DFT results

trigonal intermetallic AgAl$_{5}$ (space group P3m1), Au$_\text{Ag}$ center (site 2 of 2), substitution level 1/8 by MACE-MPA-0 (machine-learned potential) -> energy of substitution -0.49 eV
tetragonal intermetallic Sc$_{3}$AuIn$_{2}$ (space group P4/mmm), Ga$_\text{In}$ center, substitution level 1/8 by WC (remark: doubtful: it includes the strain energy of another functional's geometry) -> energy of substitution -0.20 eV
rhombohedral ordered Cs$_{2}$K$_{0.5}$Li$_{0.5}$FeF$_{6}$ (space group R-3m), Pb$_\text{Fe}$ center, substitution level 1/4 by GGA-PBEsol -> energy of substitution 1.45 eV
Ge3Te4 (space group R-3m), Pb substituting for Ge (site 1 of 2), 1 in 12 by r²SCAN+rVV10+SOC (remark: doubtful: it includes the strain energy of another functional's geometry) -> energy of substitution -0.13 eV